Calculated properties

formula	case	functional	breaking Rh-C bond distance at the TS [Å]	absolute value of the transition-state imaginary frequency, frozen slab [cm-1]	net Bader charge of the adsorbate at the transition state [e]	zero-point energy contribution to the forward activation barrier [eV]
reaction Rh(acac)(cod)* → Rh(acac)* + cod* on Rh(111) precovered with 4.5 C2H5 per nm²	1.57 nm² cell, acac: acetylacetonate, cod: 1,5-cyclooctadiene	rev-vdW-DF2	2.47	77	0.07	-0.06